Q: What does LDA give for YGaN2 [P3m1, No. 156]?
A: The atomic volume is 14.3 Å3/atom.

Q: What does AM05 give for PbGe [F-43m]?
A: The atomic volume is 32.6 Å3/atom.